{"compound": "aluminum arsenide", "space_group": "F-43m, cubic", "system": "in tension along [110], other stresses relaxed", "method": "r2SCAN", "strain energy (at 28.1% tensile strain) [meV/atom]": 382.9, "strain energy (at 28.7% tensile strain) [meV/atom]": 394.5, "strain energy (at 29.4% tensile strain) [meV/atom]": 405.7, "strain energy (at 30% tensile strain) [meV/atom]": 417.0, "strain energy (at 31.2% tensile strain) [meV/atom]": 438.7}
{"compound": "tantalum nitride", "space_group": "P-6m2, hexagonal", "system": "WC-type structure, in tension along [10-10], other stresses relaxed", "method": "r2SCAN", "strain energy (at 15% tensile strain) [meV/atom]": 357.7, "strain energy (at 17.5% tensile strain) [meV/atom]": 461.7, "strain energy (at 20% tensile strain) [meV/atom]": 569.3, "strain energy (at 22.5% tensile strain) [meV/atom]": 676.1}
{"compound": "aluminum nitride", "space_group": "P6₃mc, hexagonal", "system": "ordered alloy with Y substituting for 1 of 2 Al atoms, wurtzite structure, neutral AlYN2 cell of symmetry P3m1, Y fills whole (0001) planes, in shear on (10-10) along [-12-10], other stresses relaxed", "method": "r2SCAN", "strain energy (at 15.7% shear strain) [meV/atom]": 47.7, "strain energy (at 17.5% shear strain) [meV/atom]": 56.0, "strain energy (at 21% shear strain) [meV/atom]": 70.3}
{"compound": "indium phosphide", "space_group": "F-43m, cubic", "system": "in compression along [100], other stresses relaxed", "method": "r2SCAN", "strain energy (at 24% compressive strain) [meV/atom]": 199.7, "strain energy (at 26% compressive strain) [meV/atom]": 227.6, "strain energy (at 28% compressive strain) [meV/atom]": 256.1, "strain energy (at 30% compressive strain) [meV/atom]": 285.4}
{"compound": "copper", "space_group": "Fm-3m, cubic", "system": "in uniaxial strain normal to (110), lateral lattice held", "method": "r2SCAN", "remark": "past the first instability in r2SCAN", "strain energy (at 15% tensile strain) [meV/atom]": 129.4, "strain energy (at 18% tensile strain) [meV/atom]": 171.0, "strain energy (at 21% tensile strain) [meV/atom]": 214.8, "strain energy (at 24% tensile strain) [meV/atom]": 260.0, "strain energy (at 27% tensile strain) [meV/atom]": 306.0, "strain energy (at 30% tensile strain) [meV/atom]": 352.7}
{"compound": "gallium arsenide", "space_group": "F-43m, cubic", "system": "in compression along [100], other stresses relaxed", "method": "r2SCAN", "strain energy (at 12% compressive strain) [meV/atom]": 79.7, "strain energy (at 14% compressive strain) [meV/atom]": 105.9, "strain energy (at 16% compressive strain) [meV/atom]": 134.4, "strain energy (at 18% compressive strain) [meV/atom]": 164.7, "strain energy (at 20% compressive strain) [meV/atom]": 196.2, "strain energy (at 22% compressive strain) [meV/atom]": 228.4}
{"compound": "iridium", "space_group": "Fm-3m, cubic", "system": "in compression along [100], other stresses relaxed", "method": "r2SCAN", "remark": "past the first instability in r2SCAN", "strain energy (at 10% compressive strain) [meV/atom]": 235.8, "strain energy (at 12% compressive strain) [meV/atom]": 336.5, "strain energy (at 14% compressive strain) [meV/atom]": 448.5, "strain energy (at 15% compressive strain) [meV/atom]": 505.9, "strain energy (at 16% compressive strain) [meV/atom]": 561.5}
{"compound": "silicon nitride", "space_group": "P6₃/m, hexagonal", "system": "β-Si3N4-type structure, in uniaxial strain normal to (10-10), lateral lattice held", "method": "r2SCAN", "strain energy (at 1.2% tensile strain) [meV/atom]": 2.0, "strain energy (at 3% tensile strain) [meV/atom]": 12.6, "strain energy (at 6% tensile strain) [meV/atom]": 49.3, "strain energy (at 9% tensile strain) [meV/atom]": 108.3, "strain energy (at 12% tensile strain) [meV/atom]": 186.8, "strain energy (at 15% tensile strain) [meV/atom]": 281.6}
{"compound": "purple plague", "space_group": "Fm-3m, cubic", "system": "fluorite-type structure, in tension along [100], other stresses relaxed", "method": "r2SCAN", "strain energy (at 1% tensile strain) [meV/atom]": 0.4, "strain energy (at 2.5% tensile strain) [meV/atom]": 2.6, "strain energy (at 5% tensile strain) [meV/atom]": 10.3, "strain energy (at 7.5% tensile strain) [meV/atom]": 22.6, "strain energy (at 10% tensile strain) [meV/atom]": 39.1, "strain energy (at 12.5% tensile strain) [meV/atom]": 60.1}
{"compound": "calcium fluoride", "space_group": "Fm-3m, cubic", "system": "fluorite-type structure, in shear on (001) along [110], other stresses relaxed", "method": "r2SCAN", "strain energy (at 1.4% shear strain) [meV/atom]": 0.3, "strain energy (at 3.5% shear strain) [meV/atom]": 1.8, "strain energy (at 7% shear strain) [meV/atom]": 7.1, "strain energy (at 10.5% shear strain) [meV/atom]": 15.8, "strain energy (at 14% shear strain) [meV/atom]": 27.7, "strain energy (at 17.5% shear strain) [meV/atom]": 42.0}
{"compound": "carbon", "space_group": "Fd-3m, cubic", "system": "in uniaxial strain normal to (110), lateral lattice held", "method": "r2SCAN", "strain energy (at 18% tensile strain) [meV/atom]": 453.9}
{"compound": "lithium niobate", "space_group": "R3c, rhombohedral", "system": "LiNbO3-type structure, in shear on (0001) along [-1100], other stresses relaxed", "method": "r2SCAN", "strain energy (at 18.9% shear strain) [meV/atom]": 76.3, "strain energy (at 21% shear strain) [meV/atom]": 90.0, "strain energy (at 24.5% shear strain) [meV/atom]": 112.6}
{"compound": "SiO2", "space_group": "P3121", "system": "α-quartz structure, in tension along [2-1-13], other stresses relaxed", "method": "r2SCAN", "remark": "the indices depend on the axes' setting, which may be turned 180° about c from the usual one", "strain energy (at 17.5% tensile strain) [meV/atom]": 145.6, "strain energy (at 20% tensile strain) [meV/atom]": 198.5, "strain energy (at 22.5% tensile strain) [meV/atom]": 259.3, "strain energy (at 25% tensile strain) [meV/atom]": 327.3, "strain energy (at 27.5% tensile strain) [meV/atom]": 401.5, "strain energy (at 30% tensile strain) [meV/atom]": 480.8}
{"compound": "germanium", "space_group": "Fd-3m, cubic", "system": "ordered alloy with Sn substituting for 1 of 2 Ge atoms, neutral GeSn cell of symmetry F-43m, in tension along [111], other stresses relaxed", "method": "r2SCAN", "strain energy (at 1% tensile strain) [meV/atom]": 1.0, "strain energy (at 2.5% tensile strain) [meV/atom]": 5.9, "strain energy (at 5% tensile strain) [meV/atom]": 22.3, "strain energy (at 7.5% tensile strain) [meV/atom]": 48.0, "strain energy (at 10% tensile strain) [meV/atom]": 81.4, "strain energy (at 12.5% tensile strain) [meV/atom]": 121.6}
{"compound": "Al", "space_group": "Fm-3m", "system": "in tension along [110], other stresses relaxed", "method": "r2SCAN", "strain energy (at 15% tensile strain) [meV/atom]": 66.5, "strain energy (at 17.5% tensile strain) [meV/atom]": 80.2}
{"compound": "molybdenum", "space_group": "Im-3m, cubic", "system": "in uniaxial strain normal to (111), lateral lattice held", "method": "r2SCAN", "strain energy (at 1.2% tensile strain) [meV/atom]": 2.7, "strain energy (at 3% tensile strain) [meV/atom]": 16.4, "strain energy (at 6% tensile strain) [meV/atom]": 61.6, "strain energy (at 9% tensile strain) [meV/atom]": 129.2, "strain energy (at 12% tensile strain) [meV/atom]": 214.0}
{"compound": "nickel monosilicide", "space_group": "Pnma, orthorhombic", "system": "MnP-type structure, axes b < a < c, in shear on (001) along [010], other stresses relaxed", "method": "r2SCAN", "strain energy (at 10.9% shear strain) [meV/atom]": 45.5, "strain energy (at 11.4% shear strain) [meV/atom]": 48.4, "strain energy (at 12.2% shear strain) [meV/atom]": 53.9, "strain energy (at 14% shear strain) [meV/atom]": 64.0}
{"compound": "gallium nitride", "space_group": "P6₃mc, hexagonal", "system": "wurtzite structure, in tension along [2-1-13], other stresses relaxed", "method": "r2SCAN", "strain energy (at 1% tensile strain) [meV/atom]": 0.9, "strain energy (at 2.5% tensile strain) [meV/atom]": 6.0, "strain energy (at 5% tensile strain) [meV/atom]": 23.9, "strain energy (at 7.5% tensile strain) [meV/atom]": 52.4, "strain energy (at 10% tensile strain) [meV/atom]": 90.4, "strain energy (at 12.5% tensile strain) [meV/atom]": 136.5}
{"compound": "LiTaO3", "space_group": "R3c", "system": "LiNbO3-type structure, in compression along [10-10], other stresses relaxed", "method": "r2SCAN", "remark": "past the first instability in r2SCAN", "strain energy (at 18% compressive strain) [meV/atom]": 291.3, "strain energy (at 20% compressive strain) [meV/atom]": 366.5, "strain energy (at 21% compressive strain) [meV/atom]": 406.4, "strain energy (at 21.5% compressive strain) [meV/atom]": 426.3}
{"compound": "Ga2O3", "space_group": "C2/m", "system": "β-gallia-type structure, axes b < c < a, β = 104°, in compression along [010], other stresses relaxed", "method": "r2SCAN", "remark": "past the first instability in r2SCAN", "strain energy (at 24% compressive strain) [meV/atom]": 941.3, "strain energy (at 26% compressive strain) [meV/atom]": 1169.8, "strain energy (at 28% compressive strain) [meV/atom]": 1441.0, "strain energy (at 30% compressive strain) [meV/atom]": 1760.3}
{"compound": "Si", "space_group": "Fd-3m", "system": "ordered alloy with Sn on 1 of 16 Si sites, neutral Si15Sn cell of symmetry F-43m, in shear on (111) along [11-2], other stresses relaxed", "method": "r2SCAN", "strain energy (at 40.2% shear strain) [meV/atom]": 334.2, "strain energy (at 42% shear strain) [meV/atom]": 353.5}
{"compound": "boron nitride", "space_group": "F-43m, cubic", "system": "in shear on (111) along [1-10], other stresses relaxed", "method": "r2SCAN", "strain energy (at 21% shear strain) [meV/atom]": 271.5, "strain energy (at 24.5% shear strain) [meV/atom]": 359.5, "strain energy (at 28% shear strain) [meV/atom]": 454.9, "strain energy (at 28.9% shear strain) [meV/atom]": 481.1, "strain energy (at 29.3% shear strain) [meV/atom]": 494.3}
{"compound": "magnesium oxide", "space_group": "Fm-3m, cubic", "system": "in tension along [111], other stresses relaxed", "method": "r2SCAN", "remark": "past the first instability in r2SCAN", "strain energy (at 32.5% tensile strain) [meV/atom]": 871.8, "strain energy (at 35% tensile strain) [meV/atom]": 985.7, "strain energy (at 37.5% tensile strain) [meV/atom]": 1102.5, "strain energy (at 40% tensile strain) [meV/atom]": 1221.4, "strain energy (at 42.5% tensile strain) [meV/atom]": 1341.7, "strain energy (at 45% tensile strain) [meV/atom]": 1463.0}
{"compound": "HfO2", "space_group": "P21/c", "system": "baddeleyite structure, axes a < b < c, β = 100°, in compression along [001], other stresses relaxed", "method": "r2SCAN", "remark": "the structure may change to another form before the highest stress; past the first instability in r2SCAN", "strain energy (at 26% compressive strain) [meV/atom]": 629.1, "strain energy (at 27% compressive strain) [meV/atom]": 702.5, "strain energy (at 28% compressive strain) [meV/atom]": 776.1, "strain energy (at 30% compressive strain) [meV/atom]": 934.5}
{"compound": "scandium trialuminide", "space_group": "Pm-3m, cubic", "system": "L12 structure, in tension along [111], other stresses relaxed", "method": "r2SCAN", "strain energy (at 15% tensile strain) [meV/atom]": 156.2, "strain energy (at 17.5% tensile strain) [meV/atom]": 197.7, "strain energy (at 20% tensile strain) [meV/atom]": 239.6, "strain energy (at 22.5% tensile strain) [meV/atom]": 281.1, "strain energy (at 25% tensile strain) [meV/atom]": 322.1}
{"compound": "alumina", "space_group": "R-3c, rhombohedral", "system": "corundum-type structure, in shear on (0001) along [-1100], other stresses relaxed", "method": "r2SCAN", "strain energy (at 1.4% shear strain) [meV/atom]": 0.8, "strain energy (at 3.5% shear strain) [meV/atom]": 4.9, "strain energy (at 7% shear strain) [meV/atom]": 19.6, "strain energy (at 10.5% shear strain) [meV/atom]": 43.5, "strain energy (at 14% shear strain) [meV/atom]": 75.7, "strain energy (at 17.5% shear strain) [meV/atom]": 114.3}
{"compound": "titanium nitride", "space_group": "Fm-3m, cubic", "system": "in biaxial tension in (100), equal strains in the plane, free along its normal", "method": "r2SCAN", "strain energy (at 0.8% biaxial strain) [meV/atom]": 2.7, "strain energy (at 2% biaxial strain) [meV/atom]": 15.6, "strain energy (at 4% biaxial strain) [meV/atom]": 56.7}
{"compound": "barium titanate", "space_group": "P4mm, tetragonal", "system": "tetragonal perovskite structure, in shear on (010) along [001], other stresses relaxed", "method": "r2SCAN", "remark": "in r2SCAN the structure is unstable, or nearly so, even before it's strained", "strain energy (at 1.4% shear strain) [meV/atom]": -1.3, "strain energy (at 1.92% shear strain) [meV/atom]": -0.8, "strain energy (at 2.4% shear strain) [meV/atom]": -0.1, "strain energy (at 3.5% shear strain) [meV/atom]": 2.0, "strain energy (at 7% shear strain) [meV/atom]": 15.1, "strain energy (at 10.5% shear strain) [meV/atom]": 36.4}
{"compound": "Pt", "space_group": "Fm-3m", "system": "in shear on (111) along [-1-12], other stresses relaxed", "method": "r2SCAN", "remark": "a lower, probably false magnetic state was set aside", "strain energy (at 1.4% shear strain) [meV/atom]": 0.4, "strain energy (at 3.5% shear strain) [meV/atom]": 2.9}
{"compound": "lanthanum oxide", "space_group": "P-3m1, trigonal", "system": "A-type structure, in tension along [10-10], other stresses relaxed", "method": "r2SCAN", "strain energy (at 1% tensile strain) [meV/atom]": 0.4, "strain energy (at 2.5% tensile strain) [meV/atom]": 2.6, "strain energy (at 5% tensile strain) [meV/atom]": 9.6, "strain energy (at 7.5% tensile strain) [meV/atom]": 20.4, "strain energy (at 10% tensile strain) [meV/atom]": 34.5, "strain energy (at 12.5% tensile strain) [meV/atom]": 51.5}
{"compound": "ZnO", "space_group": "P63mc", "system": "wurtzite structure, in shear on (10-11) along [-12-10], other stresses relaxed", "method": "r2SCAN", "strain energy (at 21% shear strain) [meV/atom]": 61.7, "strain energy (at 24.5% shear strain) [meV/atom]": 81.9, "strain energy (at 26.4% shear strain) [meV/atom]": 93.2, "strain energy (at 28% shear strain) [meV/atom]": 102.9, "strain energy (at 28.9% shear strain) [meV/atom]": 108.2, "strain energy (at 29.8% shear strain) [meV/atom]": 113.0}
{"compound": "cobalt", "space_group": "P6₃/mmc, hexagonal", "system": "in compression along [10-10], other stresses relaxed", "method": "PBEsol", "strain energy (at 0.8% compressive strain) [meV/atom]": 0.6, "strain energy (at 2% compressive strain) [meV/atom]": 4.1, "strain energy (at 4% compressive strain) [meV/atom]": 17.1, "strain energy (at 6% compressive strain) [meV/atom]": 39.0, "strain energy (at 8% compressive strain) [meV/atom]": 68.9, "strain energy (at 8.4% compressive strain) [meV/atom]": 75.6}